Relaxed structures from a DFT study of the asymmetric 40.5° grain boundary (5 -14 3)/(-5 -13 6) (Σ23) in fcc Cu

They can include metastable forms and reference structures, such as a clean host or a free molecule. Learned potentials proposed many of the starting structures, and made any amorphous part.

A form of the boundary (Cu264), relaxed in r2SCAN:
264
Lattice="9.7923 0 -0.0014 -3.2641 9.9005 0.001 1.3865 1.9404 31.7076" pbc="T T T"
Cu 7.015 0.542 0.055
Cu 1.468 1.616 0.166
Cu 5.706 2.7 0.298
Cu 0.162 3.763 0.403
Cu 4.401 4.846 0.538
Cu -1.141 5.908 0.662
Cu 3.104 6.99 0.766
Cu -2.443 8.068 0.895
Cu 1.8 9.149 0.997
Cu 9.303 0.33 1.112
Cu 3.752 1.409 1.237
Cu 7.993 2.487 1.338
Cu 2.442 3.545 1.478
Cu 6.685 4.63 1.598
Cu 1.145 5.684 1.701
Cu 5.38 6.78 1.835
Cu -0.155 7.848 1.94
Cu 4.078 8.945 2.066
Cu -1.466 10.027 2.173
Cu 6.037 1.206 2.297
Cu 0.49 2.265 2.415
Cu 4.721 3.345 2.553
Cu -0.817 4.391 2.662
Cu 3.409 5.471 2.781
Cu 7.667 6.548 2.907
Cu 2.131 7.63 2.988
Cu 6.364 8.725 3.111
Cu 0.831 9.808 3.219
Cu 8.327 1.003 3.331
Cu 2.78 2.062 3.498
Cu 7.016 3.142 3.599
Cu 1.461 4.168 3.748
Cu 5.675 5.284 3.84
Cu 0.184 6.303 3.918
Cu 4.387 7.415 4.059
Cu -1.143 8.516 4.129
Cu 3.095 9.617 4.293
Cu 0.82 0.783 4.424
Cu 5.079 1.874 4.569
Cu -0.476 2.911 4.712
Cu 3.725 4.002 4.843
Cu 7.999 5.028 4.923
Cu 2.45 6.083 5.027
Cu 6.634 7.193 5.109
Cu 1.18 8.245 5.178
Cu 5.386 9.413 5.295
Cu 3.132 0.528 5.423
Cu 7.389 1.653 5.576
Cu 1.783 2.682 5.819
Cu 6.033 3.911 5.831
Cu -0.872 6.975 6.002
Cu 0.514 4.802 6.053
Cu 4.642 5.942 6.245
Cu 3.443 8.064 6.221
Cu -2.101 9.145 6.375
Cu 2.065 10.236 6.572
Cu 9.646 1.348 6.741
Cu 4.082 2.521 6.787
Cu 8.394 3.661 7.053
Cu 6.95 5.846 7.242
Cu 1.56 6.638 7.242
Cu 5.755 8.042 7.248
Cu 2.739 4.497 7.319
Cu 0.129 8.69 7.293
Cu 2.292 1.046 7.636
Cu 6.345 2.39 7.58
Cu 4.362 9.94 7.556
Cu -0.621 5.987 8.091
Cu 5.113 4.5 8.219
Cu 0.88 2.985 8.335
Cu 2.397 8.538 8.3
Cu 8.422 1.865 8.839
Cu -1.802 8.273 8.826
Cu 3.437 6.289 9.022
Cu 5.996 0.787 9.214
Cu 3.98 2.326 9.268
Cu 5.752 6.993 9.254
Cu 0.473 9.777 9.3
Cu 1.265 5.206 9.36
Cu 8.746 4.146 9.572
Cu 6.028 9.59 9.74
Cu 6.441 3.105 9.821
Cu 1.655 0.9 9.892
Cu 3.86 8.566 10.165
Cu 1.464 7.541 10.255
Cu -0.785 6.498 10.418
Cu 6.8 5.352 10.533
Cu 2.143 3.268 10.619
Cu 4.419 4.387 10.556
Cu 9.685 2.199 10.859
Cu 7.484 1.061 11.057
Cu 7.024 7.772 11.24
Cu -0.528 8.82 11.23
Cu 1.872 9.831 11.252
Cu 4.763 6.652 11.446
Cu 2.496 5.628 11.492
Cu 0.238 4.569 11.658
Cu 7.76 3.448 11.849
Cu 3.131 1.306 11.879
Cu 5.401 2.342 11.858
Cu -2.47 10.12 12.101
Cu 5.112 9.023 12.269
Cu 2.837 7.933 12.419
Cu 0.536 6.919 12.515
Cu 8.043 5.831 12.632
Cu 5.749 4.709 12.711
Cu 3.453 3.664 12.776
Cu 1.198 2.601 12.933
Cu 8.721 1.513 13.14
Cu 3.171 10.33 13.262
Cu -1.468 8.186 13.435
Cu 0.829 9.258 13.361
Cu 6.071 7.09 13.541
Cu 3.793 6.01 13.674
Cu 1.523 4.976 13.777
Cu 9.05 3.891 13.92
Cu 6.734 2.788 14.027
Cu 4.426 1.726 14.087
Cu -1.125 10.561 14.203
Cu 6.395 9.463 14.391
Cu 4.129 8.387 14.528
Cu 1.84 7.331 14.643
Cu -0.448 6.256 14.742
Cu 7.054 5.152 14.839
Cu 4.762 4.08 14.939
Cu 2.485 3.03 15.053
Cu 10.012 1.945 15.222
Cu 4.465 10.759 15.377
Cu 2.164 9.694 15.463
Cu -0.148 8.616 15.563
Cu 7.363 7.518 15.674
Cu 5.096 6.449 15.791
Cu 2.814 5.394 15.916
Cu 0.547 4.325 16.034
Cu 8.058 3.227 16.144
Cu 5.746 2.148 16.245
Cu 3.445 1.083 16.331
Cu -2.102 9.898 16.486
Cu 5.425 8.812 16.655
Cu 3.148 7.763 16.769
Cu 0.856 6.69 16.868
Cu 8.358 5.587 16.966
Cu 6.07 4.512 17.065
Cu 3.781 3.455 17.18
Cu 1.515 2.38 17.317
Cu 9.035 1.281 17.505
Cu 3.484 10.116 17.621
Cu 1.176 9.054 17.68
Cu -1.14 7.951 17.788
Cu 6.387 6.866 17.931
Cu 4.117 5.833 18.034
Cu 1.839 4.753 18.167
Cu 7.081 2.585 18.347
Cu 9.378 3.656 18.273
Cu 4.739 1.512 18.446
Cu -0.811 10.329 18.567
Cu 6.712 9.241 18.775
Cu 4.457 8.179 18.931
Cu 2.161 7.134 18.997
Cu -0.133 6.011 19.076
Cu 7.374 4.924 19.192
Cu 5.073 3.909 19.289
Cu 2.798 2.82 19.439
Cu 10.38 1.722 19.606
Cu 2.509 9.5 19.849
Cu 4.779 10.536 19.829
Cu 0.15 8.394 19.858
Cu 7.672 7.274 20.05
Cu 5.414 6.215 20.216
Cu 3.147 5.191 20.262
Cu 6.038 2.011 20.455
Cu 8.438 3.023 20.478
Cu 0.886 4.07 20.468
Cu 0.426 10.781 20.651
Cu -1.775 9.644 20.848
Cu 5.767 8.575 21.088
Cu 1.11 6.491 21.175
Cu 3.491 7.456 21.152
Cu 8.695 5.344 21.29
Cu 4.05 3.276 21.543
Cu 6.446 4.301 21.453
Cu 6.255 10.942 21.816
Cu 1.469 8.737 21.887
Cu 1.882 2.252 21.968
Cu -0.836 7.696 22.135
Cu 6.645 6.637 22.348
Cu 7.437 2.066 22.407
Cu 3.93 9.516 22.439
Cu 2.158 4.85 22.454
Cu 1.914 11.055 22.494
Cu 4.473 5.554 22.685
Cu 9.712 3.57 22.881
Cu -0.512 9.977 22.868
Cu 5.513 3.305 23.408
Cu 7.03 8.857 23.373
Cu 2.797 7.342 23.489
Cu 8.531 5.856 23.617
Cu 1.565 9.452 24.128
Cu 5.618 10.796 24.071
Cu 3.548 1.902 24.152
Cu 7.781 3.153 24.414
Cu 5.171 7.345 24.389
Cu 2.155 3.801 24.46
Cu 6.35 5.204 24.466
Cu 0.96 5.996 24.466
Cu -0.484 8.181 24.655
Cu 3.828 9.321 24.921
Cu -1.736 10.494 24.967
Cu 5.845 1.606 25.135
Cu 10.011 2.697 25.332
Cu 4.467 3.778 25.487
Cu 3.268 5.9 25.463
Cu 8.782 4.867 25.706
Cu 7.396 7.041 25.655
Cu 1.877 7.932 25.877
Cu 6.127 9.161 25.888
Cu 0.521 10.19 26.132
Cu 4.778 11.315 26.285
Cu 2.524 2.429 26.413
Cu 6.73 3.597 26.53
Cu 1.276 4.649 26.598
Cu 5.46 5.759 26.681
Cu -0.089 6.814 26.784
Cu 4.185 7.841 26.864
Cu 8.386 8.932 26.996
Cu 2.831 9.969 27.138
Cu 7.09 11.059 27.283
Cu 4.815 2.225 27.415
Cu 9.053 3.327 27.578
Cu 3.523 4.427 27.649
Cu 7.726 5.54 27.79
Cu 2.235 6.558 27.868
Cu 6.449 7.674 27.96
Cu 0.894 8.701 28.109
Cu 5.13 9.78 28.21
Cu -0.417 10.84 28.376
Cu 7.078 2.034 28.488
Cu 1.546 3.117 28.597
Cu 5.779 4.213 28.72
Cu 0.243 5.294 28.801
Cu 4.501 6.371 28.927
Cu 8.727 7.452 29.045
Cu 3.189 8.497 29.154
Cu 7.42 9.578 29.292
Cu 1.873 10.636 29.411
Cu 9.376 1.815 29.535
Cu 3.832 2.898 29.642
Cu 8.065 3.994 29.768
Cu 2.53 5.062 29.873
Cu 6.765 6.158 30.006
Cu 1.225 7.213 30.11
Cu 5.468 8.297 30.229
Cu -0.083 9.355 30.37
Cu 4.158 10.433 30.471
Cu -1.393 11.513 30.596
Cu 6.11 2.694 30.711
Cu 10.353 3.774 30.812
Cu 4.806 4.852 30.942
Cu 9.051 5.934 31.046
Cu 3.509 6.997 31.17
Cu 7.748 8.08 31.304
Cu 2.204 9.143 31.41
Cu 6.442 10.227 31.542
Cu 0.895 11.3 31.653

A form of the boundary (Cu257), relaxed in r2SCAN:
257
Lattice="9.7923 0 0.0003 -3.2641 9.9005 0.0091 -2.1578 2.5426 30.9017" pbc="T T T"
Cu 7.51 6.022 0.125
Cu 1.962 7.095 0.24
Cu 6.201 8.178 0.372
Cu 0.658 9.254 0.465
Cu 8.156 0.432 0.601
Cu 2.613 1.515 0.683
Cu 6.847 2.589 0.828
Cu 1.305 3.663 0.924
Cu 5.543 4.733 1.072
Cu 0.001 5.8 1.177
Cu 4.237 6.886 1.327
Cu -1.294 7.957 1.406
Cu 2.937 9.044 1.549
Cu 0.657 0.223 1.636
Cu 4.896 1.304 1.765
Cu -0.658 2.378 1.867
Cu 3.586 3.446 2.004
Cu 7.826 4.511 2.125
Cu 2.279 5.585 2.254
Cu 6.529 6.657 2.359
Cu 0.988 7.735 2.464
Cu 5.22 8.831 2.619
Cu -0.313 9.922 2.678
Cu 7.171 1.096 2.842
Cu 1.635 2.18 2.918
Cu 5.869 3.232 3.086
Cu 0.32 4.294 3.19
Cu 4.549 5.362 3.32
Cu -0.981 6.42 3.419
Cu 3.246 7.534 3.576
Cu -2.259 8.6 3.614
Cu 1.952 9.711 3.775
Cu -0.329 0.9 3.852
Cu 3.939 1.975 4.019
Cu 8.157 3.031 4.136
Cu 2.605 4.082 4.279
Cu 6.843 5.134 4.388
Cu 1.293 6.206 4.497
Cu 5.546 7.261 4.561
Cu 0.022 8.376 4.633
Cu 4.192 9.512 4.846
Cu 1.977 0.718 4.866
Cu 6.216 1.75 5.131
Cu 0.664 2.831 5.218
Cu 4.906 3.922 5.369
Cu -0.648 4.914 5.491
Cu 3.546 6.002 5.588
Cu -1.987 7.024 5.622
Cu -3.282 9.25 5.728
Cu 2.225 8.182 5.798
Cu 0.998 10.381 6.011
Cu 8.501 1.54 6.088
Cu 2.995 2.632 6.31
Cu 7.24 3.72 6.459
Cu 1.617 4.726 6.585
Cu 4.547 7.922 6.649
Cu 0.28 6.847 6.701
Cu -1.054 9.021 6.653
Cu 5.875 5.773 6.778
Cu 1.02 1.305 7.118
Cu 5.32 2.457 7.318
Cu 3.119 9.895 7.421
Cu -0.337 3.428 7.668
Cu 3.853 4.719 7.696
Cu -1.574 5.706 7.81
Cu 6.858 7.771 7.782
Cu 2.515 6.841 7.926
Cu 0.916 8.796 7.903
Cu 5.615 9.8 7.877
Cu 3.527 1.176 8.33
Cu 7.518 2.002 8.256
Cu 1.971 3.072 8.555
Cu 0.669 5.459 8.763
Cu -1.608 9.6 8.822
Cu 6.667 4.229 8.928
Cu 4.477 7.772 8.954
Cu 4.426 3.208 9.402
Cu 0.033 1.414 9.483
Cu -0.317 7.64 9.691
Cu 2.208 8.844 9.784
Cu 4.338 10.049 9.837
Cu 7.135 6.745 9.909
Cu 4.935 5.638 9.982
Cu 2.649 4.735 10.15
Cu 0.374 3.626 10.347
Cu 5.575 1.362 10.448
Cu 7.886 2.548 10.529
Cu 0.06 10.107 10.594
Cu -2.286 9.1 10.943
Cu 3.065 6.979 11.019
Cu -1.593 4.899 11.114
Cu 5.318 8.07 11.101
Cu 0.736 5.943 11.159
Cu 5.908 3.749 11.332
Cu 3.604 2.628 11.523
Cu 1.387 1.603 11.562
Cu 5.644 10.474 11.818
Cu 1.036 8.259 11.931
Cu 3.319 9.342 11.943
Cu -1.256 7.192 12.05
Cu 6.26 6.106 12.193
Cu 3.986 5.038 12.29
Cu 1.713 3.982 12.427
Cu -0.567 2.93 12.562
Cu 6.892 1.813 12.665
Cu 1.349 10.631 12.756
Cu -0.908 9.577 12.927
Cu -3.194 8.489 13.144
Cu 4.302 7.394 13.228
Cu -0.272 5.281 13.339
Cu 2.033 6.349 13.26
Cu 7.246 4.188 13.432
Cu 4.953 3.109 13.598
Cu 2.669 2.04 13.745
Cu -2.852 10.879 13.886
Cu 4.634 9.78 14.018
Cu 2.32 8.698 14.116
Cu 0.047 7.636 14.192
Cu -2.225 6.553 14.325
Cu 5.297 5.471 14.446
Cu 3.021 4.416 14.551
Cu 0.73 3.348 14.67
Cu 8.22 2.253 14.775
Cu 2.661 11.067 14.895
Cu 0.384 10.004 15.04
Cu -1.889 8.933 15.203
Cu 5.615 7.842 15.339
Cu 3.327 6.763 15.425
Cu 1.044 5.709 15.474
Cu -1.244 4.63 15.56
Cu 6.261 3.539 15.697
Cu 3.987 2.468 15.859
Cu 1.711 1.405 16.005
Cu -3.849 10.219 16.124
Cu 3.641 9.124 16.23
Cu 1.351 8.056 16.348
Cu -0.926 7 16.454
Cu 6.596 5.919 16.574
Cu 4.325 4.836 16.707
Cu 2.051 3.774 16.783
Cu -0.263 2.692 16.882
Cu 7.224 1.593 17.013
Cu 1.702 10.432 17.154
Cu -0.582 9.363 17.302
Cu -2.875 8.284 17.467
Cu 2.338 6.123 17.639
Cu 4.643 7.191 17.561
Cu 0.069 5.078 17.672
Cu 7.565 3.983 17.756
Cu 5.279 2.895 17.973
Cu 3.022 1.841 18.144
Cu -2.52 10.658 18.234
Cu 4.939 9.542 18.338
Cu 2.659 8.489 18.472
Cu 0.385 7.434 18.609
Cu -1.888 6.366 18.707
Cu 5.627 5.28 18.85
Cu 1.052 3.13 18.957
Cu 3.335 4.213 18.968
Cu -1.273 1.998 19.082
Cu 2.985 10.869 19.337
Cu 0.768 9.844 19.376
Cu -1.537 8.723 19.567
Cu 3.636 6.529 19.741
Cu -0.947 4.402 19.799
Cu 5.964 7.573 19.785
Cu 1.306 5.493 19.88
Cu 6.657 3.372 19.957
Cu 4.312 2.365 20.305
Cu -3.514 9.924 20.371
Cu -1.203 11.109 20.451
Cu 3.997 8.846 20.553
Cu 1.722 7.737 20.749
Cu -0.563 6.834 20.917
Cu -2.764 5.727 20.991
Cu 0.034 2.423 21.062
Cu 2.163 3.628 21.115
Cu 4.688 4.832 21.208
Cu 4.339 11.058 21.416
Cu -0.055 9.264 21.497
Cu -0.106 4.7 21.945
Cu -2.295 8.243 21.972
Cu 5.979 2.872 22.078
Cu 3.702 7.013 22.136
Cu 2.4 9.399 22.344
Cu -3.147 10.47 22.643
Cu 0.844 11.296 22.569
Cu -1.244 2.672 23.022
Cu 3.455 3.676 22.996
Cu 1.856 5.631 22.974
Cu -2.486 4.701 23.117
Cu 5.946 6.766 23.089
Cu 0.519 7.753 23.203
Cu 4.709 9.044 23.231
Cu 1.253 2.577 23.478
Cu -0.949 10.015 23.581
Cu 3.351 11.167 23.782
Cu -1.503 6.699 24.122
Cu 5.425 3.45 24.246
Cu 4.091 5.625 24.199
Cu -0.176 4.55 24.251
Cu 2.754 7.746 24.314
Cu -2.868 8.752 24.44
Cu 1.376 9.84 24.589
Cu -4.13 10.932 24.812
Cu 3.373 2.091 24.888
Cu 2.147 4.29 25.102
Cu 7.654 3.222 25.172
Cu 6.358 5.448 25.277
Cu 0.825 6.47 25.311
Cu 5.02 7.558 25.408
Cu -0.535 8.55 25.53
Cu 3.707 9.641 25.682
Cu -1.845 10.722 25.768
Cu 2.395 11.754 26.034
Cu 0.18 2.96 26.054
Cu 4.35 4.096 26.267
Cu -1.175 5.211 26.339
Cu 3.079 6.266 26.403
Cu -2.471 7.338 26.511
Cu 1.766 8.39 26.621
Cu -3.786 9.441 26.763
Cu 0.433 10.497 26.881
Cu 4.701 11.572 27.047
Cu 2.42 2.761 27.124
Cu 6.63 3.872 27.285
Cu 1.126 4.938 27.324
Cu 5.352 6.052 27.48
Cu -0.178 7.11 27.58
Cu 4.052 8.178 27.709
Cu -1.498 9.239 27.813
Cu 2.737 10.292 27.981
Cu -2.799 11.376 28.058
Cu 4.685 2.55 28.221
Cu -0.848 3.641 28.281
Cu 3.383 4.737 28.436
Cu -2.158 5.815 28.54
Cu 2.092 6.887 28.646
Cu -3.454 7.961 28.774
Cu 0.785 9.025 28.896
Cu 5.029 10.094 29.032
Cu -0.525 11.168 29.135
Cu 3.714 12.249 29.263
Cu 1.435 3.428 29.351
Cu 5.666 4.515 29.493
Cu 0.135 5.585 29.572
Cu 4.37 6.672 29.722
Cu -1.171 7.739 29.827
Cu 3.066 8.809 29.976
Cu -2.476 9.883 30.071
Cu 1.758 10.957 30.217
Cu -3.784 12.04 30.298
Cu 3.713 3.218 30.435
Cu -1.83 4.294 30.528
Cu 2.41 5.377 30.659
Cu -3.139 6.45 30.774
Cu 1.106 7.493 30.902
